First-principles data

| Compound | Space group | Theory | Remark | E_mix (ref. SiC and SiGe, both P63mc) [meV per atom] |
|---|---|---|---|---|
| Si4GeC3 | P3m1 | r²SCAN | doubtful: it includes the strain energy of another functional's geometry | 291.2 |